DFT results

RPBE//rev-vdW-DF2 run on HCHO* dissociation to CH2* and O* on the Mo(110) surface at a Cp precoverage of 2.3 nm⁻², in-plane cell area 1.75 nm² finished: activation barrier from the adsorbed reactant = 0.50 eV, reverse activation barrier from the separately adsorbed products = 1.94 eV
r2SCAN+rVV10//rev-vdW-DF2 run on NH3* → NH2* + H* on Ru(10-15) with 2.4 nm⁻² of preadsorbed N,N'-dimethylacetamidinate, 1.69 nm² cell, Me-amd: N,N'-dimethylacetamidinate (remark: the same calculation in rev-vdW-DF2 missed its lab check on clean surfaces' barriers) finished: activation barrier from the adsorbed reactant = 1.17 eV, reverse activation barrier from the separately adsorbed products = 1.71 eV
RPBE//rev-vdW-DF2 run on Cl–H bond scission in adsorbed HCl on Ir(111) with a Cl precoverage of 7.8 × 10^14 cm⁻², in-plane cell area 1.03 nm² (remark: the search may have missed a lower arrangement of the layer) finished: activation barrier from the adsorbed reactant = 1.19 eV, reverse activation barrier from the separately adsorbed products = 0.61 eV, energy of the transition state relative to the gas-phase reactant = 1.26 eV
r2SCAN+rVV10//rev-vdW-DF2 run on dissociation of adsorbed CH3CHCHCH2 into adsorbed CH2CHCHCH2 and H on Rh(100) (remark: the same calculation in rev-vdW-DF2 missed its lab check) finished: activation barrier from the adsorbed reactant = 0.25 eV